{"compound": "Σ9 (114)[1-10] symmetric tilt grain boundary in fluorite CoSi2", "method": "r²SCAN + Landauer transport", "remark": "this method missed its lab check on pure metals' clean boundaries", "RA product [fΩ m²]": 1.61, "average electron reflection coefficient [%]": 56.3, "Landauer–Büttiker conductance per unit area [×10¹⁵ S/m²]": 0.3491}
{"compound": "the Σ5 (430)/(100)[001] asymmetric tilt grain boundary in CsCl-type NiAl", "method": "LAK + Landauer transport", "remark": "the same calculation in r2SCAN missed its lab check on pure metals' clean boundaries", "RA product [fΩ m²]": 0.990, "mean electron reflectivity seen from the (430) grain [%]": 51.0, "mean electron reflectivity seen from the (100) grain [%]": 48.6, "Landauer–Büttiker conductance per unit area [×10¹⁵ S/m²]": 0.5029}
{"compound": "Σ41 (910)[001] symmetric tilt grain boundary in fcc Cu", "method": "r²SCAN + Landauer transport", "remark": "this method missed its lab check", "RA product [fΩ m²]": 0.0720, "average electron reflection coefficient [%]": 7.44, "Landauer–Büttiker conductance per unit area [×10¹⁵ S/m²]": 1.034}
{"compound": "fcc Al bicrystal boundary of Σ3 asymmetric tilt type, (110)∥(114), tilt axis [1-10]", "method": "LAK + Landauer transport", "remark": "the same calculation in r2SCAN missed its lab check", "RA product [fΩ m²]": 0.255, "mean electron reflectivity seen from the (110) grain [%]": 23.9, "mean electron reflectivity seen from the (114) grain [%]": 28.1, "Landauer–Büttiker conductance per unit area [×10¹⁵ S/m²]": 1.018}
{"compound": "the Σ3 (33-1)/(1 1 13)[1-10] asymmetric tilt grain boundary in fcc Rh", "method": "PBEsol + Landauer transport", "remark": "the same calculation in r2SCAN missed its lab check", "RA product [fΩ m²]": 0.308, "mean electron reflectivity seen from the (33-1) grain [%]": 40.4, "mean electron reflectivity seen from the (1 1 13) grain [%]": 42.8, "Landauer–Büttiker conductance per unit area [×10¹⁵ S/m²]": 1.352}
{"compound": "Σ33 (225)[1-10] symmetric tilt grain boundary in fcc Ir", "method": "r²SCAN + Landauer transport", "remark": "this method missed its lab check; may not be converged", "RA product [fΩ m²]": 0.592, "average electron reflection coefficient [%]": 54.5, "Landauer–Büttiker conductance per unit area [×10¹⁵ S/m²]": 0.9210}
{"compound": "Σ43 (556)[1-10] symmetric tilt grain boundary in bcc W", "method": "PBEsol + Landauer transport", "remark": "the same calculation in r2SCAN missed its lab check", "RA product [fΩ m²]": 1.11, "average electron reflection coefficient [%]": 50.9, "Landauer–Büttiker conductance per unit area [×10¹⁵ S/m²]": 0.4564}
{"compound": "the bcc Mo(110) / about 4 Å of melt-quenched MoO3 / bcc Mo(110) junction", "system": "the lowest in energy of 3 small samples, listed from the bottom up, close-packed rows parallel", "method": "PBEsol + Landauer transport", "remark": "the same calculation in r2SCAN missed its lab check on sharp joins of pure metals; a learned potential made the glass; the film has reacted with the leads", "RA product [fΩ m²]": 3.53, "average electron reflection coefficient [%]": 80.9, "Landauer–Büttiker conductance per unit area [×10¹⁵ S/m²]": 0.2290}